a Ge vacancy near the interface of SiO2 on Si0.5Ge0.5(001) strained to Si, 9.1 Å into the Si0.5Ge0.5 from interface 2, at a site bonded to 2 Ge + 2 Si / TASK (remark: one site in one model; not converged with the cell's size; the same calculation in HSE06 missed its lab check) / thermodynamic charge-state transition energy (0/-1) from the valence band top of Si$_{0.5}$Ge$_{0.5}$: 0.05 eV